Calculations on H2 adsorbed on amorphous SiO2 slab with a surface OH density of 4.1 nm⁻² after a single ligand exchange between (NtBu)2(NMe2)2Mo and O-H* giving O-Mo(NtBu)2(NMe2)* and Me2NH (cell footprint 1.45 nm², gas pressure set to 10 Pa) with transition-state theory on rev-vdW-DF2//r2SCAN+rVV10 (remark: not checked against measurements; one patch of a glass that a learned potential made; the slab has a lower form) yield a log10 of the equilibrium fractional coverage by the intact molecule, ignoring reactions (250 °C) of -7.5. With transition-state theory on rev-vdW-DF2//r2SCAN+rVV10, we obtain for 1,2,4-triazole adsorbed on amorphous Al2O3 with 7.2 OH per nm² (1.11 nm² cell, gas at 10 Pa) (remark: not checked against measurements; includes a surface proton's move; one patch of a glass that a learned potential made; the slab has a lower form) a log10 of the equilibrium fractional coverage by the intact molecule, ignoring reactions (250 °C) of -0.6. With transition-state theory on optB88-vdW//r2SCAN+rVV10, we obtain for tetrakis(dimethylamido)hafnium adsorbed on a full inhibitor layer of p-toluidine (bound by toluidine → C7H8N* + ½ H2; 2.0 per nm²) on clean (110) surface of tungsten (cell footprint 1.48 nm², gas pressure set to 10 Pa) (remark: not checked against measurements; with estimated vibrations) a log10 of the equilibrium fractional coverage by the intact molecule, ignoring reactions (250 °C) of -5.3. Calculations on triethylaluminium adsorbed on a full inhibitor layer of aniline (bound by aniline → C6H6N* + ½ H2; 2.6 per nm²) on clean (110) surface of molybdenum (cell footprint 1.54 nm², gas pressure set to 10 Pa) with transition-state theory on optB88-vdW//r2SCAN+rVV10 (remark: not checked against measurements; with estimated vibrations) yield a log10 of the equilibrium fractional coverage by the intact molecule, ignoring reactions (250 °C) of -4.0. Calculations on tetrakis(dimethylamido)hafnium adsorbed on hydroxylated monoclinic HfO2(-111) slab with a terminal OH density of 2.3 nm⁻² and a bridging OH density of 2.3 nm⁻² (cell footprint 1.31 nm², gas pressure set to 10 Pa) with transition-state theory on r2SCAN+rVV10 (remark: not checked against measurements) yield a log10 of the equilibrium fractional coverage by the intact molecule, ignoring reactions (250 °C) of 0.0. With transition-state theory on rev-vdW-DF2//r2SCAN+rVV10, we obtain for MoCl5 adsorbed on a full inhibitor layer of pivalic acid (bound by tBuCOOH + NH2* → C5H9O2* + NH3; 3.4 per nm²) on amorphous Si3N4 with 4.3 NH2 and 4.3 NH per nm² (1.16 nm² cell, gas at 10 Pa) (remark: not checked against measurements; one patch of a glass that a learned potential made; the slab has a lower form; with estimated vibrations) a log10 of the equilibrium fractional coverage by the intact molecule, ignoring reactions (400 °C) of -9.9. With transition-state theory on optB88-vdW//r2SCAN+rVV10, we obtain for HfCl4 adsorbed on a full inhibitor layer of pentanenitrile (bound by BuCN → C5H8N* + ½ H2; 2.5 per nm²) on bare Ru(0001) (1.57 nm² cell, gas at 10 Pa) (remark: not checked against measurements; the inhibitors move aside, over an unknown barrier; with estimated vibrations) a log10 of the equilibrium fractional coverage by the intact molecule, ignoring reactions (250 °C) of 0.0. With transition-state theory on r2SCAN+rVV10, we obtain for bis(cyclopentadienyl)dihydridomolybdenum adsorbed on a full inhibitor layer of bis(dimethylamino)dimethylsilane (bound by SiMe2(NMe2)2 → SiC4H12N* + C2H6N*; 1.1 per nm²), less one molecule per cell, on clean (100)-oriented TiN surface (cell footprint 1.78 nm², gas pressure set to 10 Pa) (remark: not checked against measurements; with estimated vibrations) a log10 of the equilibrium fractional coverage by the intact molecule, ignoring reactions (250 °C) of 0.0. Calculations on tricarbonyl(trimethylenemethane)ruthenium adsorbed on a full inhibitor layer of trimethoxy(propyl)silane (bound by Si(nPr)(OMe)3 + H* → SiC5H13O2* + CH4O; 2.0 per nm²), less one molecule per cell, on a-TiO2 with a surface OH coverage of 4.1 per nm² (cell footprint 1.46 nm², gas pressure set to 10 Pa) with transition-state theory on r2SCAN+rVV10 (remark: not checked against measurements; one patch of a glass that a learned potential made; with estimated vibrations) yield a log10 of the equilibrium fractional coverage by the intact molecule, ignoring reactions (250 °C) of -6.6. Calculations on isopropoxodimethylaluminium adsorbed on a full inhibitor layer of butanethiol (bound by BuSH → C4H9S* + ½ H2; 6.1 per nm²) on clean (111) surface of copper (cell footprint 1.48 nm², gas pressure set to 10 Pa) with transition-state theory on rev-vdW-DF2//r2SCAN+rVV10 (remark: not checked against measurements; with estimated vibrations) yield a log10 of the equilibrium fractional coverage by the intact molecule, ignoring reactions (250 °C) of -11.0.